[r²SCAN on r²SCAN+rVV10 geometries] clean CoSi2(111) surface with Si–Co–Si trilayer termination, surface Co atom (bonded to 7 Si, and to Si of the adsorbate; 0.4 Å below the adsorbate-free surface's top heavy atom) beside reacted SiHCl3 (split into Cl2Si (on Co and Si), H (on Si) and Cl (on Co and Si)), adsorbed at an areal density of 0.91/nm² (remark: other products may be lower): Bader charge of Co (ground state) = -1.15 e, Bader charge of Co (with the core hole, counting its charge) = -0.85 e
[r²SCAN on r²SCAN+rVV10 geometries] adsorbate-free Co (0001) facet, surface Co atom (bonded to 9 Co, and to Si of the adsorbate; level with the adsorbate-free surface's top heavy atom; one of 3 alike) beside reacted SiH2I2 (split into SiH (on Co), H (on Co) and 2 × I (on Co)), adsorbed at an areal density of 1.19/nm² (remark: other products may be lower): Bader charge of Co (ground state) = -0.13 e, Bader charge of Co (with the core hole, counting its charge) = -0.20 e, local spin moment of Co (ground state) = 1.65 μB, local spin moment of Co (with the core hole) = 0.34 μB